First-principles data

According to transition-state theory on r2SCAN+rVV10, bis(ethylbenzene)molybdenum adsorbed on a full inhibitor layer of butanal (bound by butanal → C4H7O* + ½ H2; 5.6 per nm²), less one molecule per cell, on clean (100)-oriented TiN surface (in-plane cell area 1.78 nm², pressure of the gas 10 Pa) (remark: not checked against measurements; with estimated vibrations) has a lg θeq for molecular adsorption at 250 °C, with no reactions considered of -6.5. According to transition-state theory on ωB97M-V//r2SCAN+rVV10, H2 adsorbed on a full inhibitor layer of (diethylamino)trimethylsilane (bound by SiMe3(NEt2) + H* → SiC3H9* + C4H11N; 0.7 per nm²) on SiOCH model surface of methylated a-SiO2 (2.8 Si-CH3/nm², 1.4 OH/nm²) (in-plane cell area 1.45 nm², pressure of the gas 10 Pa) (remark: r2SCAN+rVV10 missed its lab check on layers' densities and losses; one patch of a glass that a learned potential made; the slab may have a lower form) has a lg θeq for molecular adsorption at 250 °C, with no reactions considered of -7.6. At the transition-state theory on rev-vdW-DF2//r2SCAN+rVV10 level, bis(acetylacetonato)dicarbonylruthenium adsorbed on a full inhibitor layer of (dimethylamino)trimethylsilane (bound by SiMe3(NMe2) → SiC5H14N* + ½ H2; 1.9 per nm²), less one molecule per cell, on bare Ru(0001) (1.57 nm² cell, gas at 10 Pa) (remark: not checked against measurements; with estimated vibrations) shows a lg θeq for molecular adsorption at 250 °C, with no reactions considered of 0.0. According to transition-state theory on optB88-vdW//r2SCAN+rVV10, (benzene)(1,3-cyclohexadiene)ruthenium adsorbed on a full inhibitor layer of acetylacetone (enol) (bound by Hacac + NH2* → C5H7O2* + NH3; 3.4 per nm²), less one molecule per cell, on amorphous Si3N4 surface with 4.3 NH2 nm⁻² and 4.3 NH nm⁻² (in-plane cell area 1.16 nm², pressure of the gas 10 Pa) (remark: not checked against measurements; one patch of a glass that a learned potential made; the slab has a lower form; with estimated vibrations) has a lg θeq for molecular adsorption at 250 °C, with no reactions considered of -6.5.